Simulation summary

Compound  Space group  Case  Theory  Remark  Result
SnI2O6F2  P2_1  -  r2SCAN+rVV10  -  electron affinity (EA) of a single layer 3.46 eV; layer thickness between outermost atomic planes 2.60 Å; bulk interlayer spacing 4.93 Å; shortest interatomic distance between layers 2.71 Å
Y3CuGeSe7  P63  Cu on Y's site, in the growth that favours it most  r2SCAN with HSE06 band edges  further charges may be stable  midgap formation energy 1.49 eV
Wadsley–Roth Nb9O21(PO4)  I-4  interstitial O, in the growth environment that most promotes this defect  r2SCAN with HSE06 band edges  By its imaginary polar vibration the perfect crystal would distort at 0 K, and these numbers are for the undistorted form  defect formation energy ΔHD,q (q = +2, EF = EV) 0.05 eV; defect formation energy ΔHD,q (q = +1, EF = EV) 0.45 eV; defect formation energy ΔHD,q (q = 0, EF = EV) 1.98 eV; defect formation energy ΔHD,q (q = -1, EF = EV) 5.02 eV; defect formation energy ΔHD,q (q = -2, EF = EV) 6.70 eV
KTP-type KSnO(PO4)  -  Sn antisite on the K site, position 4a, x/a = 0.13, y/b = 0.78, z/c = 0.26  r2SCAN with HSE06 band edges  further charges may be stable  charge-state transition level (+3/+2) referenced to the VBM 0.05 eV; charge-state transition level (+3/+2) under the CBM 5.14 eV; charge-state transition level (+2/+1) referenced to the VBM 0.72 eV; charge-state transition level (+2/+1) under the CBM 4.46 eV
LaAgAs2  Pbcm  (0 1 0) face, terminated by a half-occupied layer of Ag, with 2 As beneath  r²SCAN  -  directionally averaged tensile surface stress 0.1 N/m
Ba3Si4P6  P2_1/m  (0 0 1) face, terminated by 2 P, with Ba beneath, from the bulk band edges  HSE06  -  E_vac − E_VBM 4.62 eV
cassiterite (SnO2)  -  P substituting for O  r2SCAN with HSE06 band edges  further charges may be stable  unpaired electron count at charge +3 0.00; unpaired electron count at charge +1 0.00; unpaired electron count at charge 0 1
Sc4PtAg2In  R-3m  (10-11) surface, ending in In over Sc  r²SCAN  -  work function Φ 4.01 eV
cubic BaVO3  -  (1 1 1) face, terminated by a half-occupied layer of V, with BaO3 beneath  r²SCAN  -  m_loc of the uppermost V sites 0.53 μB
wurtzite GaN  P63mc  C on Ga's site next to interstitial F  HSE06  C_Ga–F_i(+2) can rearrange into a lower defect; C_Ga–F_i can rearrange into a lower defect  charge-state transition level (+2/+1) referenced to the VBM 0.21 eV; charge-state transition level (+2/+1) under the CBM 2.99 eV
Hf3ZrS8  R-3m  Nb on Zr's site, in the growth that favours it most  r2SCAN+rVV10 with HSE06 band edges  further charges may be stable  defect formation energy ΔHD,q (q = +1, EF = EV) -0.38 eV; defect formation energy ΔHD,q (q = 0, EF = EV) 0.71 eV; defect formation energy ΔHD,q (q = -1, EF = EV) 2.31 eV; defect formation energy ΔHD,q (q = -2, EF = EV) 4.22 eV
Al4TiO8  C2/m  Al vacancy, site 4i at 0.46 0 0.29, in the growth that favours it most  r2SCAN with HSE06 band edges  -  midgap formation energy 3.60 eV
Sc4C3  I-43d  N substituting for C, in the growth environment that most promotes this defect  r2SCAN with HSE06 band edges  further charges may be stable  defect formation energy ΔHD,q (q = +1, EF = EV) 0.31 eV; defect formation energy ΔHD,q (q = 0, EF = EV) 1.32 eV
Zn2MoO4(TeO3)  P2_1  vacant O site, position 2a, x/a = 0.25, y/b = 0.99, z/c = 0.05  HSE06  -  charge-state transition level (+2/0) referenced to the VBM 2.84 eV; charge-state transition level (+2/0) under the CBM 1.96 eV
Sr3Mg2Cu2As4  P-3m1  O substituting for As, 2d site at (1/3, 2/3, 0.61), at the chemical potential limit minimizing the defect formation energy  r2SCAN with HSE06 band edges  -  midgap formation energy 2.16 eV
CuHg2InS4  Pmn2_1  H interstitial  HSE06  -  charge-state transition level (+1/0) referenced to the VBM 0.72 eV; charge-state transition level (+1/0) under the CBM 0.00 eV
PbSb2Te4  R-3m  (10-14) face, terminated by a half-occupied layer of Pb, with Te beneath  r2SCAN+rVV10  -  directionally averaged tensile surface stress -0.1 N/m
LaCo3Ga2  P6/mmm  (20-21) face, terminated by 2 Ga, with 2 Co beneath  r²SCAN  -  work function Φ 4.02 eV
W2As3  C2/m  -  r²SCAN  -  dNN(As–As) 2.49 Å; dNN(W–As) 2.52 Å
α-ThSi2-type LaSi2  -  (0 0 1) face, Si-terminated, with La beneath  r²SCAN  -  γ_surf 0.95 J/m²
Cs6GaSb3  P2_1/m  (1 0 0) face, Cs-terminated, with Cs and Cs beneath  r2SCAN+rVV10  -  γ_surf 0.29 J/m²
ErPt2Si2  P4/nmm  (1 0 0) face, ErPt2Si2-terminated, with ErPt2Si2 beneath  r²SCAN  -  shift of the outer Er atoms toward the vacuum, relative to the slab midplane -0.19 Å
KMnO4  Pnma  (1 0 0) face, KO-terminated, with O beneath, from the bulk band edges  r²SCAN  -  electron affinity 4.84 eV
β-Ga2O3  C2/m  Al on Ga's site next to C on O's site  r²SCAN  Al_Ga–C_O(+2) has rearranged away from the named sites; the host may rearrange around Al_Ga–C_O(+2); the host may rearrange around C_O(+2)  E_bind (Al_Ga× + C_O•• → (Al_Ga-C_O)••, > 0 is attractive) -0.16 eV